HSE06 gives the (11-20) surface of GaZr4PN2 (space group P-6m2, #187) (6.6 Å slab) a calculated band-gap energy of 0.0 eV.
HSE06 gives a slab model of the (0001) surface of Au3Sb2 (~8 Å thick, outermost Au replaced by Cu) a calculated band-gap energy of 0.0 eV.